Computed values

Calculations on Pb2CdH6 (I4/mmm) with MS2 yield a calculated band gap of 0.00 eV.